Q: What does dielectric-dependent range-separated hybrid r2SCAN give for Janus 2H WSSe monolayer (no substrate) with substitutional Mo_W (remark: a charge is only barely stable)?
A: The q<sub>max</sub> (stable charge states) is 0.00 e and the most negative stable charge state is -1 e.

Q: What does DD-RSH-CAM give for the point defect Pt<sub>Al</sub> in Al<sub>7</sub>BN<sub>8</sub> (Cm) (ordered alloy, Wyckoff position 4b, coordinated by 4 N at an average distance of 1.90 Å) (remark: a further charge may be stable)?
A: The highest thermodynamically stable charge state is 3 e and the lowest stable charge state is -3 e.

Q: What does DD-RSH-CAM give for the point defect Ca<sub>Al</sub> in ordered AlSb<sub>0.125</sub>As<sub>0.875</sub> (F-43m) (ordered-alloy host, Wyckoff position 16e, coordinated by 4 As atoms (mean bond length 2.48 Å)) (remark: this method missed its lab check)?
A: The highest thermodynamically stable charge state is 0.00 e and the lowest stable charge state is -1 e.

Task: estimate the DD-RSH-CAM result for vanadium at the aluminum position in ordered Ga<sub>0.25</sub>Al<sub>0.75</sub>P (P-43m) (ordered alloy) (remark: this method missed its lab check).
Answer: highest thermodynamically stable charge state 0.00 e and lowest stable charge state -1 e

Task: estimate the r2SCAN+rVV10 with HSE06 band edges result for the point defect S<sub>Se</sub> in orthorhombic Sb<sub>2</sub>Se<sub>3</sub> (Pnma) (substitutional on Wyckoff letter c (multiplicity 4), antimony coordination number 3, mean neighbour distance 2.76 Å) (remark: a charge may not be stable; a further charge may be stable).
Answer: highest thermodynamically stable charge state 2 e and lowest stable charge state 0.00 e

Q: What does DD-RSH-CAM give for the point defect Hf<sub>La</sub> in bixbyite La<sub>2</sub>O<sub>3</sub> (Wyckoff 8a site, 6-fold coordinated by O, mean neighbour distance 2.45 Å) (remark: a lower state may be missing; this method missed its lab check)?
A: The highest thermodynamically stable charge state is 1 e.

Task: estimate the r2SCAN with HSE06 band edges result for the point defect C<sub>i</sub> in ordered Mg<sub>0.125</sub>Zn<sub>0.875</sub>Se (F-43m) (ordered alloy) (remark: a lower state may be missing).
Answer: highest thermodynamically stable charge state 2 e and lowest stable charge state -1 e

Task: estimate the HSE06 result for Ir on In's site in In3AlAs4 (P-43m) (an ordered alloy) (remark: a charge may not be stable).
Answer: highest thermodynamically stable charge state 2 e and lowest stable charge state -1 e